First-principles data

the aqueous cleavage of the Ge-O bond of GeF3-OSi(OH)3 (a cluster model of a silicate of Ge) by H3PO4, 3 further explicit waters, etchant at 1 mol/L, associative path; PBE0-D3(BJ)/SMD//B3LYP-D4 (remark: this method missed its lab check); Gibbs energy of the reactant complex relative to the separated reactants (25 °C): 11.1 kJ/mol; Gibbs energy of the first intermediate relative to the separated reactants (adduct, 25 °C): 6.0 kJ/mol; Gibbs energy of the second transition state relative to the separated reactants (H transfer, 25 °C): 10.0 kJ/mol; Gibbs energy of the second intermediate relative to the separated reactants (adduct, 25 °C): -38.8 kJ/mol; Gibbs energy of the third transition state relative to the separated reactants (Ge-O forms, 25 °C): -13.9 kJ/mol; Gibbs energy of the third intermediate relative to the separated reactants (adduct, 25 °C): -50.2 kJ/mol
the aqueous oxidation of the Si-H bond of Si(OSiH3)3-H (a cluster model of silicon's native oxide) by Cl2, 3 further explicit waters, etchant at 1 mol/L, one-step oxidation; ωB97M-V/C-PCM//B3LYP-D4 (remark: this method missed its lab check); Gibbs energy of the reactant complex relative to the separated reactants (25 °C): 42.1 kJ/mol; Gibbs energy of the transition state relative to the separated reactants (Si-O forms, H-Cl forms, Si-H breaks, Cl-Cl breaks and H transfer, 25 °C): 54.3 kJ/mol; Gibbs energy of the product complex relative to the separated reactants (25 °C): -291.5 kJ/mol
aqueous oxidation of the Si-H bond of Si(OSiH3)2(SiH3)-H (a cluster model of silicon's native oxide) by ClO⁻, 3 further explicit waters, etchant at 1 mol/L, multistep oxidation; LC-ωPBE-D3(BJ)/SMD//B3LYP-D4 (remark: this method missed its lab check); Gibbs energy of the reactant complex relative to the separated reactants (25 °C): 40.2 kJ/mol; Gibbs energy of the intermediate relative to the separated reactants (adduct, 25 °C): 29.9 kJ/mol; Gibbs energy of the second transition state relative to the separated reactants (H-O forms, Si-H breaks and O-Cl breaks, 25 °C): 86.8 kJ/mol; Gibbs energy of the product complex relative to the separated reactants (25 °C): -406.1 kJ/mol
aqueous oxidation of the Si-Ge bond in SiH2(OH)-GeH3, a cluster model of SiGe, by peracetic acid with HF, 3 further explicit waters, etchant at 1 mol/L, its parts already together, multistep oxidation; PBE0-D3(BJ)/SMD//B3LYP-D4 (remark: this method missed its lab check); Gibbs energy of the reactant complex relative to the separated reactants (25 °C): 19.7 kJ/mol; Gibbs energy of the first transition state relative to the separated reactants (Si-F forms and 5 H transfers, 25 °C): 58.4 kJ/mol; Gibbs energy of the first intermediate relative to the separated reactants (adduct, 25 °C): 13.1 kJ/mol; Gibbs energy of the second transition state relative to the separated reactants (Si-O forms and H transfer, 25 °C): 74.0 kJ/mol; Gibbs energy of the second intermediate relative to the separated reactants (adduct, 25 °C): 68.3 kJ/mol; Gibbs energy of the third transition state relative to the separated reactants (Ge-O forms, Si-Ge breaks and O-O breaks, 25 °C): 80.0 kJ/mol
reaction of the HF2⁻ anion with Si(OSiH3)F2–OSiH3 (model compound for SiO2) that cleaves the Si–O linkage in water, no further explicit waters, etchant at 1 mol/L, associative path; r²SCAN-D4/SMD//B3LYP-D4 (remark: this method missed its lab check; with so few waters the separated reactants lie too high, so the etchant seems too reactive); Gibbs energy of the reactant complex relative to the separated reactants (25 °C): 5.6 kJ/mol; Gibbs energy of the first transition state relative to the separated reactants (Si-F forms, 25 °C): 6.8 kJ/mol; Gibbs energy of the first intermediate relative to the separated reactants (adduct, 25 °C): -13.3 kJ/mol; Gibbs energy of the second transition state relative to the separated reactants (Si-F forms and H transfer, 25 °C): 48.8 kJ/mol; Gibbs energy of the second intermediate relative to the separated reactants (adduct, 25 °C): -7.2 kJ/mol; Gibbs energy of the third intermediate relative to the separated reactants (adduct, 25 °C): -13.5 kJ/mol
the aqueous cleavage of the Si-O bond of SiH2(SiH3)-OH (a cluster model of silicon) by water (helped by H3PO4), 3 further explicit waters, etchant at 1 mol/L, associative path; r²SCAN-D4/SMD//B3LYP-D4 (remark: this method missed its lab check); Gibbs energy of the reactant complex relative to the separated reactants (25 °C): 19.5 kJ/mol; Gibbs energy of the intermediate relative to the separated reactants (adduct, 25 °C): 62.5 kJ/mol; Gibbs energy of the second transition state relative to the separated reactants (Si-O breaks and H transfer, 25 °C): 57.3 kJ/mol; Gibbs energy of the product complex relative to the separated reactants (25 °C): 12.7 kJ/mol
aqueous Ge-O scission with F⁻ as the etching species (GeH2(SiH3)-OH cluster for SiGe), 3 further explicit waters, etchant at 1 mol/L, associative path; r²SCAN-D4/SMD//B3LYP-D4 (remark: this method missed its lab check); Gibbs energy of the reactant complex relative to the separated reactants (25 °C): 19.3 kJ/mol; Gibbs energy of the intermediate relative to the separated reactants (adduct, 25 °C): 40.2 kJ/mol; Gibbs energy of the product complex relative to the separated reactants (25 °C): 75.4 kJ/mol
attack of HF(aq) that breaks the Si–N bond of Si(NH2)2(OH)-NHSiH3 (a cluster representing silicon nitride), 2 further explicit waters, etchant at 1 mol/L, associative path; r²SCAN-D4/SMD//B3LYP-D4 (remark: this method missed its lab check); Gibbs energy of the reactant complex relative to the separated reactants (25 °C): -13.7 kJ/mol; Gibbs energy of the first transition state relative to the separated reactants (Si-O forms, 25 °C): 9.2 kJ/mol; Gibbs energy of the first intermediate relative to the separated reactants (adduct, 25 °C): -9.3 kJ/mol; Gibbs energy of the second intermediate relative to the separated reactants (adduct, 25 °C): -20.7 kJ/mol; Gibbs energy of the third intermediate relative to the separated reactants (adduct, 25 °C): -46.9 kJ/mol; Gibbs energy of the fourth transition state relative to the separated reactants (Si-F forms, 25 °C): -7.2 kJ/mol